[mBJ] cesium hexafluororhenate(IV) (P-3m1), +1.5% biaxial strain in the (0001) plane: magnetic moment = 0.33 Bohr magnetons per atom
[PBEsol] GdBi2O4Cl (P4/mmm), -3% biaxial strain in the (001) plane, other dimensions held: magnetic moment = 0.88 Bohr magnetons per atom
[r2SCAN] calcium cobalt phosphide (Ca2Co3P) (R-3m): magnetic moment = 0.43 Bohr magnetons per atom
[r2SCAN+SOC] NpRu2 (Fd-3m) (remark: doubtful): magnetic moment = 0.75 Bohr magnetons per atom
[AM05] lanthanum chromium nitride (La3Cr2N6) (I4/mmm), spins alternating (110) planes: magnetic moment = 0.00 Bohr magnetons per atom
[SCAN] titanium silver fluoride (TiAgF6) (P-1): magnetic moment = 0.12 Bohr magnetons per atom
[r2SCAN] Y2CoNi4Si3 (P-4m2), +2% uniaxial strain along [100], other dimensions held: magnetic moment = 0.24 Bohr magnetons per atom
[r2SCAN] intermetallic FeGaIn (Pmmm), spins alternating (100) planes: magnetic moment = 0.00 Bohr magnetons per atom